DFT results

LaIr2Ga2 (space group P4/nmm) by r2SCAN+rVV10 → heat of formation -0.80 eV atom⁻¹
Mn3Al2Ge (space group Cmmm) by HSE → N(E) within ~0.2 eV of EF 0.418 states/eV per atom, spin polarization ratio near the Fermi energy -46.31 %, largest atomic spin magnetic moment 3.409 μ_B